Computed values

Calculations on the (110) face of ZnCrZr2 (space group P4/mmm) (11.5 Å thick film) with r2SCAN+rVV10 yield a vacuum work function of 4.26 eV.
Calculations on the (110) surface of MoPd2Ge3 (space group Pmc21) (10.0 Å film) with r2SCAN+SOC yield a vacuum work function of 4.71 eV.
Calculations on the (001) face of Al2Pt8Rh (space group C2/m) (5.9 Å thick film) with HSE06 hybrid DFT yield a vacuum work function of 4.89 eV.
With DFT-LDA, we obtain for an atomically thin sheet of GeC (space group P2/m) (number of layers: 2) a vacuum work function of 4.62 eV.
With optB88-vdW, we obtain for the (110) face of RhIr4 (space group I4/m) (12.8 Å thick film) a vacuum work function of 5.22 eV.
With DFT-LDA, we obtain for the (100) face of Ir2YP2 (space group P4/nmm) (8.2 Å thick film) a vacuum work function of 4.48 eV.
Calculations on the (001) surface of Fe2P (space group Pnma) (12.9 Å film) with rMS-RPBEl yield a vacuum work function of 4.18 eV.
With DFT (PBEsol), we obtain for the (001) face of Pt2Co (space group I41/amd) (17.2 Å thick film) a vacuum work function of 5.42 eV.
With DFT-LDA, we obtain for the (11-20) face of Al5NiCo2Ru2 (space group R-3m) (8.2 Å thick film) a vacuum work function of 5.04 eV.
With r2SCAN+SOC, we obtain for the (110) face of Cu7Ag2 (space group Immm) (6.3 Å thick film) a vacuum work function of 4.65 eV.
With r2SCAN meta-GGA, we obtain for the (001) face of NiLa2S (space group Cmcm) (4.1 Å thick film) a vacuum work function of 2.46 eV.
With rVV10, we obtain for a (100) film of Mg4Pt2Ga3 (about 14 Å thick (on the ordered crystal's own axes), with Al for the outermost Mg) a vacuum work function of 4.24 eV.
With DFT (PBEsol), we obtain for the (110) face of Ga2Mg (space group I4/mmm) (4.3 Å thick film) a vacuum work function of 4.15 eV.
With HSE12s, we obtain for the (110) surface of MnCo2Al3 (space group P4/mmm) (6.0 Å film) (remark: doubtful) a vacuum work function of 4.57 eV.
Calculations on the (100) face of Ga4Sr3 (space group Immm) (6.4 Å thick film) with HSE06 hybrid DFT yield a vacuum work function of 2.83 eV.
With vdW-DF-cx, we obtain for the (110) face of Heusler GaNi2Nb (4.2 Å thick film) (remark: doubtful) a vacuum work function of 4.38 eV.
With r2SCAN+D3(BJ)-ATM, we obtain for the (0001) face of Zn3Mg4 (space group P63/m) (6.9 Å thick film) a vacuum work function of 3.93 eV.
Calculations on the (100) surface of V7Ge (space group I4/mmm) (8.4 Å film) with r2SCAN meta-GGA yield a vacuum work function of 4.60 eV.
Calculations on an atomically thin sheet of NiTaTe2 (space group Pmna) (number of layers: 2) with HSE06+D3(BJ) yield a vacuum work function of 4.44 eV.
Calculations on the (010) surface of Pd4AuIn (space group C2/m) (7.8 Å film) with r2SCAN meta-GGA yield a vacuum work function of 4.84 eV.
With mBEEF, we obtain for a (110) thin film of IrSc2Mg (about 9 Å thick, orientation given in the ordered crystal's axes, with rhodium in place of the outermost iridium) a vacuum work function of 3.67 eV.
With DFT (PBEsol), we obtain for the (100) face of Al2Zn2Sr (space group I4/mmm) (4.2 Å thick film) a vacuum work function of 3.49 eV.
Calculations on the (010) face of GaAgCa2N (space group P21/m) (7.2 Å thick film) with DFT (PBEsol) yield a vacuum work function of 2.83 eV.
With DFT (PBEsol), we obtain for the (10-10) face of GaIn2Mg6 (space group P-62m) (6.9 Å thick film) a vacuum work function of 3.98 eV.
Calculations on the (100) surface of Mn2ZrGe2 (space group I4/mmm) (5.6 Å film) with r2SCAN meta-GGA yield a vacuum work function of 4.49 eV.
With DFT (PBEsol), we obtain for the (100) face of NiIr2Fe (space group I-4m2) (3.6 Å thick film) a vacuum work function of 5.06 eV.
Calculations on an atomically thin sheet of Sn3VSSe7 (space group Cm) (number of layers: 2) with rVV10 (remark: doubtful) yield a vacuum work function of 5.71 eV.
With HSEsol, we obtain for the (100) face of Al8Rh (space group I4/mmm) (8.4 Å thick film) a vacuum work function of 4.00 eV.
Calculations on V_Ti[0] in a sheet of ordered Zr0.25Ti0.75Se2 (periodic cell with 36 atoms) with HSE06 hybrid DFT (remark: doubtful) yield a vacuum work function of 6.13 eV.
Calculations on the (110) face of GaHf3N (space group Cmcm) (9.5 Å thick film) with r2SCAN meta-GGA yield a vacuum work function of 3.53 eV.
With r2SCAN+rVV10, we obtain for the (001) surface of Pd6NiIn5 (space group Immm) (6.5 Å film) (remark: doubtful) a vacuum work function of 4.42 eV.
Calculations on the (110) face of RhTa4 (space group I4/m) (10.1 Å thick film) with HSE06 hybrid DFT yield a vacuum work function of 4.03 eV.